Computed values

transition-state theory on HSE06-D3(BJ)//r2SCAN+rVV10 gives butanethiol adsorbed on SiO2(101) in the α-cristobalite phase functionalized with Si-H groups at 4.9 nm⁻² (1.63 nm² cell) (remark: not checked against measurements) a log10(k_des/s⁻¹) for molecular desorption at 150 °C of 12.0 and a log10(k_des/s⁻¹) for molecular desorption at 250 °C of 12.9.